Te substituting for Sb (site 4 of 6) in In5AlSb6 (space group P3m1) (1 in 18) was studied in PBEsol, where its calculated gap between filled and empty levels equals 0.000 eV.

Within HISS, silicon at the nitrogen position (site 1 of 3) in Mg3CrN4 (space group No. 31) (dopant: Si, 6.25%) is found to have a calculated gap between filled and empty levels of 1.324 eV, a net spin moment of the cell of 1 μB and a largest spin moment on one atom of 1.056 μB.

Tantalum at the vanadium position in VAl4O7 (space group No. 63) (substitution level 1/4) was studied in HISS, where its calculated gap between filled and empty levels equals 1.669 eV, its net spin moment of the cell equals 6 μB and its largest spin moment on one atom equals 2.465 μB.

Al2NP (space group No. 31) was studied in PBEsol, where its calculated gap between filled and empty levels equals 0.137 eV.

Within HSE06, neutral gallium on the aluminum site in BaGaAl (space group No. 129) (24-atom host supercell) is found to have a calculated gap between filled and empty levels of 0.000 eV.

Aluminum at the tin position (next to 4 S and 2 Se) in Hf2Sn2S7Se (space group No. 6) (substitution level 1/4) was studied in r²SCAN+rVV10, where its calculated gap between filled and empty levels equals 0.000 eV.

Within PBEsol, a neutral Cd vacancy (site 3 of 5) in Cd5ZnSTe5 (space group P3m1) (36-atom cell) is found to have a calculated gap between filled and empty levels of 0.000 eV.

Within HSE06, In4P2AsSb (space group No. 156) (remark: doubtful: the run may have ended in a false, metastable or unconverged electronic or spin state) is found to have a calculated gap between filled and empty levels of 0.043 eV.